RPBE//rev-vdW-DF2 predicts that an adlayer of CH on Co/Si-terminated CoSi(100) (1.17 nm² cell) (remark: not checked against measurements) has a mean formation energy per adsorbate (0.9 per nm², against CH4(g) and H2(g)) of 1.71 eV, a mean formation energy per adsorbate (3.4 per nm², against CH4(g) and H2(g)) of 1.71 eV, a mean formation energy per adsorbate (5.1 per nm², against CH4(g) and H2(g)) of 1.78 eV, a mean formation energy per adsorbate (6.8 per nm², against CH4(g) and H2(g)) of 2.08 eV and a mean formation energy per adsorbate (10.2 per nm², against CH4(g) and H2(g)) of 2.34 eV.